First-principles data

crystal & system & method & remark & result \\
\hline
F-terminated Si(100)-(2×1) (one F per dimer atom) & etch step (*Si)2(*SiF)SiF + F2(g) → (*Si)(*SiF)SiF2 + *SiF (F2 breaking the Si-Si back bond; doped with As; As in place of a subsurface Si, two bonds from the site), computational cell spanning 1.18 nm² in the surface plane & r2SCAN+rVV10 & a state is metallic, and so sensitive to the k-mesh; for very heavy doping, and the dopant's effect is uncertain by about 0.1 eV & change in outward dipole moment per cell after the reaction step and removal of any gaseous product, relative to the surface before the step -0.04 e Å \\
OH/NH-terminated β-Si$_{3}$N$_{4}$(0001) (6.0 OH/nm², 6.0 NH/nm²) & etch step (*N)2SiF2 + H2O(g) → (*N)SiF2(OH) + *NH (H2O breaking the Si-N back bond; once the site has reacted with 1 HF; the site also has a dative bond to *NH2), computational cell spanning 1.50 nm² in the surface plane & r2SCAN+rVV10 & the surface is metastable, as it has a lower form & out-of-plane dipole change per cell with the reaction products still adsorbed (relative to the surface before reaction, positive outwards) -0.03 e Å \\
α-quartz SiO$_{2}$(0001) slab terminated with 9.7 fluorine atoms per nm² & etch step (*O)SiF3 + FNO(g) → *ONO + SiF4(g) (FNO breaking the last Si-O back bond; once the site has reacted with 1 HF), computational cell spanning 1.44 nm² in the surface plane & r2SCAN+rVV10 & - & change in outward dipole moment per cell after the reaction step and removal of any gaseous product, relative to the surface before the step 0.23 e Å \\
amorphous Al$_{2}$O$_{3}$ with 7.2 × 10¹⁴ F atoms/cm² & etch step HBr(g) → Br (on 1 Al) + H (on 1 O) (HBr splitting its H-Br bond, starting over Al and O), computational cell spanning 1.11 nm² in the surface plane & r2SCAN+rVV10 & a surface atom is also pulled from its site; one patch of a glass that a learned potential made; the surface is metastable, as it has a lower form & out-of-plane dipole change per cell with the reaction products still adsorbed (relative to the surface before reaction, positive outwards) -0.06 e Å \\
otherwise H-covered AlN(0001)-2×2 with N adatoms & reaction NH2* + H* → NH3(g) (recombinative desorption) at an adatom and the nearest rest atom (N-H and Al-NH2), calculated in a cell of 1.00 square nanometers & r2SCAN+rVV10 & - & transition-state shift in the cell's outward dipole with respect to the surface before the reaction step -0.08 e Å; change in outward dipole moment per cell from the pre-reaction to the post-reaction surface (any gaseous product removed) -0.48 e Å \\
chlorine-passivated Si$_{0.5}$Ge$_{0.5}$(100)-2×1 surface with a single Cl bonded to every dimer atom & etch step (*Ge)(*Si)(*SiCl)GeCl + HCl(g) → (*Ge)(*SiCl)GeCl2 + *SiH (HCl breaking the Ge-Si back bond), at the Ge that starts bonded to Cl at 2.16, Si at 2.41, Si at 2.47 and Ge at 2.44 Å, whose 2.41 Å bond breaks, 1.22 nm² cell & r2SCAN+rVV10 & one random arrangement of the alloy; other bonds change too; the product probably lies well above its usual form & out-of-plane dipole change per cell with the reaction products still adsorbed (relative to the surface before reaction, positive outwards) 0.03 e Å \\
Ge(100)-(2×1), with one H on each dimer atom & etch step (*Ge)GeF3 + HF(g) + H2O(g) → *GeH + GeF4(g) + H2O(g) (HF breaking the last Ge-Ge back bond, with H2O as the proton's relay; once the site has reacted with 2 HF), 1.28 nm² cell & r2SCAN+rVV10 & may include the relief of strain in an etched pit & change in outward dipole moment per cell after the reaction step and removal of any gaseous product, relative to the surface before the step 0.38 e Å \\
(0001) face of 4H-SiC with one hydrogen atom bonded to every surface silicon atom & etch step (*C)3SiH + HF(g) → (*C)2SiHF + *CH (HF breaking the Si-C back bond), computational cell spanning 0.98 nm² in the surface plane & r2SCAN+rVV10 & on the hexagonally stacked one of this polytype's two terraces & out-of-plane dipole change per cell with the reaction products still adsorbed (relative to the surface before reaction, positive outwards) -0.04 e Å \\
H-terminated 4H-SiC(000$\bar{1}$) & neutral S atom on C's site, calculated in a cell of 0.98 square nanometers & r2SCAN+rVV10 & the dopant has lost some of that site's bonds & change in the cell's outward dipole (with S in the top atomic layer, from the slab with S in the fifth atomic layer) -0.24 e Å \\
bare (100) surface of MgO & etch step CH3Cl(g) → CH3 (on 1 O) + Cl (on 1 Mg) (CH3Cl breaking its C-Cl bond), computational cell spanning 1.41 nm² in the surface plane & r2SCAN+rVV10 & - & out-of-plane dipole change per cell with the reaction products still adsorbed (relative to the surface before reaction, positive outwards) -0.77 e Å \\
(10$\bar{1}$0) face of GaN with one F adsorbed on each topmost Ga site and one H on each topmost N site & etch step *NH + HF(g) → F (on 1 Ga) + *NH-H (HF splitting its H-F bond), computational cell spanning 0.99 nm² in the surface plane & r2SCAN+rVV10 & - & out-of-plane dipole change per cell with the reaction products still adsorbed (relative to the surface before reaction, positive outwards) -0.14 e Å \\
clean InP(110) surface & reaction GaCl(g) → GaCl* (adsorption of a growth species), calculated in a cell of 1.47 square nanometers & r2SCAN+rVV10 & - & change in the cell's outward dipole (with the molecule adsorbed, from the slab before adsorption) 0.01 e Å \\